Computed values

According to PBEsol on r2SCAN+rVV10 geometries, an unsupported 8-cation-layer (111) slab cleaved from ferroelectric o-Hf0.5Zr0.5O2 (Pca21) (polar axis c, Hf and Zr in alternate planes, bare) (remark: not checked against measurements) has a parent bulk phase energy with the monoclinic (P21/c) bulk set to zero of 55.2 meV per cation and an E_vac at the face with positive polarisation charge referenced to E_vac at the face with negative polarisation charge of -2.83 eV. At the r2SCAN on r2SCAN+rVV10 geometries level, an unsupported 8-cation-layer (101) slab cleaved from ferroelectric o-ZrO2 (Pca21) (polar axis c, with 1 HCl taken up on each face per 37 Å² cell, faces named by its polarization as cut) (remark: not checked against measurements) shows a parent bulk phase energy with the monoclinic (P21/c) bulk set to zero of 50.0 meV per cation. According to one-shot HSE06 on r2SCAN+rVV10 orbitals and geometries, a free-standing (001) slab of tetragonal (P42/nmc) HfO2 with 6 cation layers (indexed on a 3.6 × 3.6 × 5.2 Å cell, with 1 × (O replaced by 2 Cl) on each face per 25 Å² cell) (remark: not checked against measurements) has a parent bulk phase energy with the monoclinic (P21/c) bulk set to zero of 155.5 meV per cation.